Simulation summary

La3YO6 in Ia-3, ion: Cu, by: interstitial, directions: 1 by a search for hops corrected in HSE06 (with a learned potential, which alone relaxed some or all structures) → HSE06 migration barrier of interstitial Cu along the lowest-energy path 1.39 eV
Li2O in Fm-3m by a search for hops corrected in HSE06 (with a learned potential, which alone relaxed some or all structures) (remark: here with no correction for the supercell's size) → HSE06 migration barrier of interstitial Cu along the lowest-energy path 0.749 eV